α-cristobalite SiO2(101) with 4.9 single silanols per nm², band of the bend of OH bonded to Hf and Si (one mode per cell) at the reacting site after the step O-HfCl3* + H2O2 → O-HfCl2(OOH)* + HCl (earlier: HfCl4 binds at O-H and loses Cl as HCl), 1.6 nm² cell; rev-vdW-DF2 (remark: not checked against measurements; the product may have lower forms); infrared intensity per cell for polarization perpendicular to the surface 95 km/mol
α-Al2O3 [R-3c], F on O's site next to F on O's site, charge +1, spin 1/2, about C2 symmetry, nucleus: Al with 4 O at 1.80 to 1.99 Å, with the most spin, mean of 2 alike; HSE (remark: this charge is never the stable one; the isotropic part lacks core polarization); principal ²⁷Al hyperfine coupling of smallest magnitude 585 MHz; intermediate-magnitude principal value of the ²⁷Al hyperfine tensor 586 MHz; ²⁷Al principal hyperfine constant Aii (largest in magnitude) 659 MHz
the gas-phase ligand exchange Ru(CH3)Cp(CO)2 + Zn(C2H5)2 → Ru(C2H5)Cp(CO)2 + Zn(C2H5)(CH3); ωB97X-D3(BJ); reacting Ru-C bond length in reactant 1 2.12 Å; first-reactant Mayer bond order for the Ru–C bond that undergoes reaction 0.94; q(Ru) (Hirshfeld, reactant 1) 0.33 e; length of the reacting Zn–C bond in the second reactant 1.96 Å; Mayer's bond order for the reacting zinc-carbon bond in the second-listed reactant 0.97; Hirshfeld charge at the Zn center of the second reactant 0.48 e
SiMe3Cl adsorbed on GaN(10-10), with one F on each top Ga and one H on each top N, coverage 1.01 per nm², reacted: split into SiC3H9F (with F from the surface, unbound) and Cl (on Ga), 1 Si-Cl bond opened; RPBE-D3//r²SCAN+rVV10 (remark: not checked against measurements; other products may be lower); reactive adsorption energy E_ads vs. gas-phase adsorbate (more negative = stronger binding) -1.34 eV
amorphous Hf2Si2O5N2, reaction Hf-N + HCl → Hf-Cl + H-N of one molecule with one Hf-N bond, at one 2.41 Å bond picked as typical, with the attacked Hf bonded to 5 O and 3 N, and the leaving N to 2 Si and 2 Hf at angles of 90°, 97° and 129° to the bond; r²SCAN on r²SCAN+rVV10 geometries (remark: the same calculation in r2SCAN+rVV10 missed its lab check on reaction energies; a learned potential made the glass; other bonds change too; the search is unsure in glasses with a metal; the molecule falls apart with no barrier; the attacked bond doesn't fully break); reaction energy relative to the gas-phase molecule and the pristine glass (negative = exothermic) 0.63 eV
OH-terminated β-Ga2O3(010) with 5.8 terminal OH/nm² plus 5.8 bridging OH/nm², reaction O-InEt2* + H2O → O-InEt(OH)* + C2H6 (co-reactant's ligand exchange; following O-H* + InEt3 → O-InEt2* + C2H6; the grafted In is bonded to one O and two OH of the surface), cell cross-section 1.37 nm² parallel to the surface; HSE06-D3(BJ)//r²SCAN+rVV10 (remark: r2SCAN+rVV10 missed its lab check on barriers; a higher saddle may lie on the way; a lower path may exist; the saddle covers only a later part of the step; the saddle covers only part of the step); activation energy of the reverse reaction starting from the adsorbed products 1.53 eV
hydroxylated monoclinic HfO2(-111), with 2.3 terminal OH and 2.3 bridging OH per nm², band of the W-O stretch of O bonded to three Hf and W (mixed with the symmetric Hf-O stretch of O bonded to three Hf and W; one mode per cell) at the reacting site after the step O-H* + WF6 → O-WF5* + HF, 1.3 nm² cell; GGA-PBEsol (remark: not checked against measurements; other bonds also changed, which the equation doesn't show; the product may have lower forms); infrared intensity per cell for polarization perpendicular to the surface 130 km/mol
CHCHNH* dissociation to CHCHN* + H* on the CoSi2(110) surface exposing both Co and Si; harmonic transition-state theory on optB88-vdW//rev-vdW-DF2 (remark: the same calculation in rev-vdW-DF2 missed its lab check on barriers); log10 of the forward rate constant in s⁻¹ at 200 °C -0.5; log10 of the forward rate constant in s⁻¹ at 300 °C 1.9; log10 of the forward rate constant in s⁻¹ at 400 °C 3.6; log10(k_rev/s⁻¹) at 300 °C, per site at unit coverages 2.5